DFT results

Crystal; Space group; Case; Theory; {107} Wulff area fraction [%]
Hf4BN2; R-3m; face: (1 0 7); r2SCAN; 90